Calculated properties

* bcc chromium, substitutional rhenium (Re_{Cr}), 1 in 32: r2SCAN meta-GGA (remark: doubtful) lattice constant a 2.955 Å, change in volume per atom 13.96 %